{"formula": "CaNaAuGeS₄", "sg": "No. 5", "case": "-4.5% biaxial strain parallel to (010), zero out-of-plane strain", "xc": "GLLB-SC", "mean electron effective mass [m_e]": 0.56}
{"formula": "ordered CdSe₀.₁₂₅Te₀.₈₇₅", "sg": "No. 160", "xc": "r2SCAN", "mean electron effective mass [m_e]": 0.10}